Crystal & Space group & System & Method & Enthalpy of solution of Te [eV] & ΔH$_{sol}$(Te) at saturation [eV] & Change in supercell volume due to one Te atom [Å^3] \\
\hline
ScHf4N4 & I4/m & dilute Te solute & r2SCAN & 3.19 & 4.87 & 14.9 \\
Fe3Ir4 & I4/mmm & dilute Te solute & r2SCAN & 1.18 & 1.68 & 7.7 \\